Computed values

According to PBEsol, HgCdGeSiP4 (space group I-4) has a calculated band gap of 0.93 eV.
At the HSE12 level, a (1 1 0)-oriented intermetallic Zr5TiZn4 surface (space group P4/mmm) (9.2 Å thick film) shows a calculated band gap of 0.00 eV.
According to PBEsol, the (1 0 0) face of LaAuO3 (lanthanum gold oxide) (space group P2_1/m) (11.4 Å thick film) has a calculated band gap of 1.65 eV.
According to r2SCAN+D4, a (0 1 0)-oriented LuSeO3Cl surface (space group Pnma) (10.2 Å thick film) has a calculated band gap of 4.61 eV.